r2SCAN predicts that Sr2CoTaO6 (P-62c) has a ΔHf of -2.8 eV atom⁻¹.